Computed values

Crystal, Symmetry, Method, Energy at which direct absorption first reaches 1 per micrometre [eV], Computed absorption edge offset above E_g [eV], Energy at which direct absorption first reaches 10 per micrometre [eV], Coefficient of direct absorption for 589 nm light [per μm], Photovoltaic efficiency limit of a 0.5 μm film from direct optical transitions [%]
SrSnO3, "Cmcm, #63", r²SCAN shifted to the HSE06 gap, 4.16, 0.03, 5.19, 0.00, 0.0
Na6CuF8, "I4/mmm, #139", r²SCAN shifted to the HSE06 gap, 4.54, 0.05, 8.17, 0.00, 0.0
CaCr2(P2O7)2, "P1, #1", r²SCAN+U shifted to the HSE06 gap, 4.81, 0.40, 5.96, 0.00, 0.0
Ba2SeO5, "I4mm, #107", r²SCAN shifted to the HSE06 gap, 4.67, 0.81, 5.72, 0.00, 0.0
NaY2TaO6, "R3, #146", r²SCAN shifted to the HSE06 gap, 6.21, 0.04, 6.27, 0.00, 0.0
C12H32CuF2N4O4, "P-1, #2", r²SCAN+rVV10 shifted to the HSE06 gap, 5.22, 1.64, 5.27, 0.00, 0.0
C16H38N4O4, P-1, r²SCAN+rVV10 shifted to the HSE06 gap, 7.16, 0.02, 7.40, 0.00, 0.0
Ba2P2S6, "P2_1/c, #14", r²SCAN+rVV10 shifted to the HSE06 gap, 4.42, 0.12, 4.53, 0.00, 0.0
MnPS3, "C2/m, #12", r²SCAN+rVV10 shifted to the HSE06 gap, 3.05, 0.12, 3.67, 0.00, 3.9
BaBi2O6, "P-31m, #162", r²SCAN shifted to the HSE06 gap, 3.28, 0.46, 3.57, 0.00, 2.9
RbSnIO6, "P6_322, #182", r²SCAN shifted to the HSE06 gap, 5.01, 0.83, 5.30, 0.00, 0.0
K2ZnGeS4, "I-4, #82", r²SCAN+rVV10 shifted to the HSE06 gap, 3.71, 0.08, 4.24, 0.00, 0.5
Tl2CdBr2F2, I4/mmm, r²SCAN+rVV10 shifted to the HSE06 gap, 4.03, 1.07, 4.33, 0.00, 0.0
C5H6Br2N2, "Cmce, #64", r²SCAN+rVV10 shifted to the HSE06 gap, 3.93, 0.10, 4.16, 0.00, 0.1
Sr2MgUO6, "P2_1/c, #14", r²SCAN shifted to the HSE06 gap, 4.91, 0.87, 5.01, 0.00, 0.0
Ca2(CO3)F2, "Pbcn, #60", r²SCAN shifted to the HSE06 gap, 7.44, 0.05, 8.46, 0.00, 0.0